Calculated properties

When SnIr2Y2 [#15] is calculated with r²SCAN+rVV10, harmonic, the RMS displacement of Sn along one axis at 298 K (r2SCAN+rVV10) is 0.0803 angstrom.